## GeBi2As2I2 (space group R-3m)
vdW-DF-cx results
remark: doubtful: the gap is so narrow that the bands may be inverted
hole effective mass (harmonic mean over directions): 0.042 m0

## NaLiGa2Te4 (space group P-42c)
DFT-PBEsol results
hole effective mass (harmonic mean over directions): 0.381 m0
ΔE vs. I-4 order: 17.08 meV atom⁻¹